Calculated properties

| crystal | symmetry | case | method | result | expt. |
|---|---|---|---|---|---|
| SiO2 | Ibam | - | PBEsol+D3 | calculated electronic band gap 5.73 eV | SiO2 (hexagonal, P3121): band gap = 8.9 eV (direct) |
| Sn2S3 | C2/m | - | optPBE-vdW | near-Fermi-level density of states (DOS, window half-width ≈ 0.4 eV) 0.448 states/eV per atom | - |
| BeHgS2 | P-4m2 | under uniaxial strain of -1.5% in the [001] direction | DFT-PBEsol | cell volume per atom 19.0 Å3/atom | - |
| Be3Zn2Se5 | R3m | - | DFT-HSE06 | calculated smallest valence-to-conduction band gap at the same k-point 3.414 eV | - |